hydroxylated β-Ga$_2$O$_3$(010) at a terminal OH coverage of 5.8 nm⁻² and a bridging OH coverage of 5.8 nm⁻², surface Ga atom (bonded to 5 O, and to C of the adsorbate; 1.6 Å below the adsorbate-free surface's top heavy atom) beside the adsorbed product of the step O-GaMe2* → O-Ga(CH2)* + CH4 (earlier: GaMe3 binds at O-H and loses Me as CH4), adsorbate coverage of 0.73 per nm² / HSE06 ΔSCF on r2SCAN+rVV10 geometries (remark: its lab check passed, but had no case like this; its calibration, in a metal, may not carry over; the product may have lower forms) / Ga 2p3/2 core-level binding energy (CLBE, from the surface's pre-adsorption vacuum level, aligned to one measured peak): 1122.32 eV
pristine GaAs (110) facet, surface Ga atom (bonded to 3 As, and to Cl of the adsorbate; 0.4 Å below the adsorbate-free surface's top heavy atom) beside intact adsorbed AlMe2Cl, adsorbate coverage of 0.74 per nm² / PBEsol ΔSCF on r2SCAN+rVV10 geometries (remark: its lab check passed, but had no case like this; its calibration, in a metal, may not carry over) / Ga 2p3/2 core-level binding energy (CLBE, from the surface's pre-adsorption vacuum level, aligned to one measured peak): 1121.78 eV
bare GaN(10-10), surface Ga atom (bonded to 3 N, and to O of the adsorbate; level with the adsorbate-free surface's top heavy atom) beside intact adsorbed acetylacetone (enol), coverage 1.01 per nm² / HSE06 ΔSCF on r2SCAN+rVV10 geometries (remark: its lab check passed, but had no case like this; its calibration, in a metal, may not carry over; at best metastable, as a reacted form is lower) / Ga 2p3/2 core-level binding energy (CLBE, from the surface's pre-adsorption vacuum level, aligned to one measured peak): 1121.84 eV
clean W(110), Ga atom (bonded to 3 C, and to 3 W of the surface) of intact adsorbed GaMe3, adsorbate coverage of 0.88 per nm² / PBEsol ΔSCF on r2SCAN+rVV10 geometries (remark: its lab check passed, but had no case like this; its calibration, in a metal, may not carry over; at best metastable, as a reacted form is lower) / Ga 2p3/2 core-level binding energy (CLBE, Fermi-level reference, aligned to one measured peak): 1116.11 eV